First-principles data

Within DFT (LDA), TaFeGa5 (P4/mmm, tetragonal) (under biaxial strain of -0.75% in the (001) plane) (remark: doubtful: the k-mesh, or the interpolation on it, may be too coarse) is found to have a near-Fermi-level density of states (DOS, window half-width ≈ 0.2 eV) of 0.477 states/eV per atom. TaNb2C (Cmmm, orthorhombic) was studied in DFT-PBEsol, where its near-Fermi-level density of states (DOS, window half-width ≈ 0.2 eV) equals 0.545 states/eV per atom and its avg. Fermi velocity v_F equals 3.944 10⁵ m/s. Zr6InBi (Pm-3, cubic) was studied in AM05, where its near-Fermi-level density of states (DOS, window half-width ≈ 0.2 eV) equals 1.375 states/eV per atom. Within r²SCAN+rVV10, B27-TiB (uniaxially strained by +4.5% along [100]) is found to have a near-Fermi-level density of states (DOS, window half-width ≈ 0.2 eV) of 0.461 states/eV per atom, a strain energy per atom of 25.45 meV per atom and a uniaxial stress (tension positive) of 16.88 GPa. Within OFR2, Ta2Co (I4/mcm) (+1.6% uniaxial strain along [001]) (remark: doubtful: the average over energy may be far from the value at the Fermi level itself, and can even change the other way) is found to have a near-Fermi-level density of states (DOS, window half-width ≈ 0.2 eV) of 0.904 states/eV per atom. HfZrIr2Co2In2 (P-4m2, tetragonal) (under biaxial strain of -0.8% in the (001) plane) was studied in DFT-r2SCAN, where its near-Fermi-level density of states (DOS, window half-width ≈ 0.2 eV) equals 0.316 states/eV per atom, its spin polarization near the Fermi level equals 75.84 %, its maximum spin magnetic moment on a single atom equals 1.388 μB, its atomic orbital magnetic moment (most magnetic element) equals 0.033 μB and its mean in-plane stress (negative in compression) equals -1.761 GPa. Within SOGGA, Ti3MoSi4 (Pmmm, orthorhombic) ((001) biaxial strain, ε_∥ = +3%, ε_⊥ = 0) is found to have a near-Fermi-level density of states (DOS, window half-width ≈ 0.2 eV) of 0.646 states/eV per atom, a strain energy per atom of 23.56 meV per atom and a mean in-plane stress (negative in compression) of 8.726 GPa. Within LAK, tetragonal SrCuO2 (under biaxial strain of -3.6% in the (100) plane) is found to have a near-Fermi-level density of states (DOS, window half-width ≈ 0.2 eV) of 0.176 states/eV per atom and an avg. Fermi velocity v_F of 6.788 10⁵ m/s.